Simulation summary

gaseous [MoF5]2 | ωB97M-V//PBE0-D3(BJ) (remark: a ground state's spin is unsure) | ground-state spin multiplicity 3
gaseous Ga(thd), thd: 2,2,6,6-tetramethyl-3,5-heptanedionato | ωB97M-V//PBE0-D3(BJ) | ground-state spin multiplicity 1
gaseous Ru(OH)ClF4 | ωB97M-V//ωB97X-D3(BJ) (remark: spin-contaminated) | ground-state spin multiplicity 3
gaseous ReF4, name: rhenium tetrafluoride | ωB97M-V//ωB97X-D3(BJ) | ground-state spin multiplicity 4
gaseous SiF(SH), name: fluoro(sulfanyl)silicon | ωB97M-V//ωB97X-D3(BJ) | ground-state spin multiplicity 1
gaseous Ta(NMe2)2 | ωB97M-V//PBE0-D3(BJ) | ground-state spin multiplicity 2
gaseous BHMe⁻, anion of: hydrido(methyl)boron | ωB97M-V//ωB97X-D3(BJ) | ground-state spin multiplicity 1
gaseous Ni(OH)2, name: dihydroxonickel | ωB97M-V//ωB97X-D3(BJ) | ground-state spin multiplicity 3
gaseous MoCl2(OMe)⁺, cation of: dichloro(methoxo)molybdenum | ωB97M-V//ωB97X-D3(BJ) | ground-state spin multiplicity 3
gaseous TiO⁻, anion of: titanium monoxide | ωB97M-V//ωB97X-D3(BJ) | ground-state spin multiplicity 2
gaseous MoO(CH3)Cl2 | ωB97M-V//ωB97X-D3(BJ) | ground-state spin multiplicity 2
gaseous SiPh(OMe)2⁺, cation of: dimethoxo(phenyl)silicon | ωB97M-V//ωB97X-D3(BJ) | ground-state spin multiplicity 1
gaseous IrCp(thf)⁻, in loosely held pieces, anion of: (cyclopentadienyl)(tetrahydrofuran)iridium | ωB97M-V//ωB97X-D3(BJ) (remark: a ground state's spin is unsure) | ground-state spin multiplicity 4
gaseous Ru(OMe)2, name: dimethoxoruthenium | ωB97M-V//ωB97X-D3(BJ) | ground-state spin multiplicity 5
gaseous Rh(hfac)(CO)⁺, cation of: carbonyl(hexafluoroacetylacetonato)rhodium | ωB97M-V//ωB97X-D3(BJ) | ground-state spin multiplicity 2
gaseous Ta(NH2)4⁻, anion of: tetraamidotantalum | ωB97M-V//ωB97X-D3(BJ) (remark: the ion is at best metastable) | ground-state spin multiplicity 1